According to HISS+SOC, monoclinic La2C2P4ClF (space group Pm) has a volume per atom of 22.0 Å³/atom.

At the DFT (r2SCAN) level, tetragonal Zr2Pd2AlSb (space group I-42d) (remark: doubtful) shows a mh* (harmonic average over directions) of 0.914 mₑ.

According to DFT (r2SCAN), tetragonal Ca3AgGa2 (space group P4/mmm) has a N(E) within ~0.2 eV of EF of 0.455 states/eV per atom, a Drude ħω_p (rms average over x, y and z) of 5.709 eV, a basal-plane Drude plasma energy ħω_p of 5.958 eV, a Drude ħω_p (c-axis component) of 5.174 eV, a direction-averaged resistivity scaling figure of merit (ρ0λ) of 12.88 10⁻¹⁶ Ω m² and a ρλ perpendicular to the c-axis of 11.56 10⁻¹⁶ Ω m².

At the DFT (r2SCAN) level, monoclinic ordered In0.8Al0.2As0.6Sb0.4 (space group Cm) shows a mean distance between the aluminum site and the 4 closest atoms of 2.557 Å.

According to DFT (r2SCAN), 3R β-CuCNS (space group R3m) (+1% uniaxial strain parallel to [11-20]) has a unit cell dimension a of 3.783 Å, a cell parameter along the c axis of 16.36 Å, a theoretical density of 2.965 g/cm^3, an avg. NN distance rNN of 1.469 Å, a minimum first-shell distance around S of 1.662 Å and a maximum first-shell S–neighbour separation r_max of 1.662 Å. Experimentally, unstrained CuCNS (β, 3R, R3m) has a = 3.856, c = 16.453 Å (single crystal, X-ray diffraction). Experimentally, unstrained CuCNS (phase not stated) has a density of 2.85 g/cm³ (288 to 298 K).

At the DFT (r2SCAN) level, tetragonal CdZnGeSe4 (space group I-4) shows a formation energy from the elements of -0.57 eV/atom.

At the PET-MAD-S 1.6 (machine-learned potential) level, Hf4AuSiC2 (space group P-6m2) (remark: without LO-TO splitting) shows a highest phonon wavenumber at q = 0 (without LO–TO splitting) of 562 1/cm.

According to PET-OMat-S (machine-learned potential), tetragonal LaIrGeN (space group P4/nmm) has a stiffness matrix element C44 of 66.62 GPa, a Poisson's ratio (Voigt–Reuss–Hill average) of 0.305, a polycrystalline longitudinal elastic wave velocity vl of 4.791 km s⁻¹, a polycrystalline shear wave velocity of 2.539 km s⁻¹ and a Debye temperature derived from elastic moduli of 323.8 K.

According to GW (G0W0 from r2SCAN), Mo3S2Se3Te (space group Cm) has a theoretical bandgap of 1.18 eV.

At the PET-MAD-S 1.6 (machine-learned potential) level, rhombohedral Ca2AuN (space group R3m) shows a Hill-averaged shear modulus GH of 31.63 GPa, an E_VRH of 81.03 GPa, a stiffness matrix element C11 of 102.8 GPa, a stiffness matrix element C12 of 38.33 GPa, a stiffness matrix element C13 of 40.34 GPa and a stiffness matrix element C33 of 112.0 GPa.

At the PET-OMAD-S (machine-learned potential) level, Hg5Se3Te2 (space group R3m) shows a formation energy from the elements of -0.16 eV/atom.

According to r2SCAN0, CdInPS (space group R3m) has a volume per atom of 25.2 Å³/atom.